Simulation summary

rhombohedral CdTiO3 (R3c) / r²SCAN+D3(BJ) / lowest optical phonon at the zone centre (negative if imaginary): 98.16 cm⁻¹ / mean electronic relative permittivity: 5.746 / long-wavelength refractive index (mean over directions): 2.397 / birefringence (extraordinary less ordinary index): -0.148
tetragonal Mg4S2SeTe (I-42m) / GGA-PBEsol / bulk modulus: 49 GPa
trigonal Li3YSb2 (P-3m1) / GGA-PBEsol / volume: 21 Å³ per atom
monoclinic PoSe2 (C2/m) / r²SCAN+D3(BJ) / formation energy: -0.1 eV per atom
orthorhombic RbNaAuAs (Ama2) / r²SCAN / static dielectric constant: 19
tetragonal MgLa2SiO6 (I4/m), +1.2% biaxial strain in the (001) plane / DD-r²SCANH+SOC / calculated smallest direct gap: 6.006 eV
tetragonal CHN (I4mm) / DFT-LDA / volume: 11 Å³ per atom
orthorhombic Rh5Ge3 (Cmmm), on the lattice of Rh5Sn3 / HSE / calculated band gap: 0.0 eV; vs experiment: unstrained Rh5Ge3 (Pbam): band gap = 0 eV (a metal, no gap)
trigonal PbSi2CGe2 (P3m1), +2% biaxial strain in the (11-20) plane / r²SCAN+rVV10 / density of states within about 0.2 eV of the Fermi level: 0.050 states/eV per atom / energy relative to the unstrained cell: 9.261 meV/atom / mean in-plane stress, positive in tension: 3.593 GPa
rutile VO2, -0.75% biaxial strain in the (110) plane / HSE / magnetic moment: 0.3 μB per atom
B1 NaF, +3% biaxial strain in the (111) plane / HSE / calculated smallest direct gap: 8.328 eV; vs experiment: unstrained NaF (NaCl structure, Fm-3m): band gap = 11.6 eV
trigonal CdZn5Te6 (P3m1) / HSE / calculated smallest direct gap: 1.880 eV
TaNb2W3 (P4/mmm) / r²SCAN / lattice constant a: 3.229 Å / lattice constant c: 9.670 Å / density: 15.12 g/cm³ / mean distance to the nearest neighbour: 2.793 Å
tetragonal AgLa2 (P4/mmm) / MACE-MPA-0 (machine-learned potential) / shear modulus (Hill average): 17.96 GPa / Young's modulus (Hill average): 46.52 GPa / elastic constant C11: 57.66 GPa / elastic constant C12: 27.07 GPa / elastic constant C13: 29.69 GPa / elastic constant C33: 51.98 GPa
tetragonal V2Ga (I4/mmm) / AM05 / density of states within about 0.2 eV of the Fermi level: 0.932 states/eV per atom / mean Fermi velocity: 2.638 10⁵ m/s
monoclinic Ca6Te2Se3 (C2/m) / WC / calculated smallest direct gap: 0.391 eV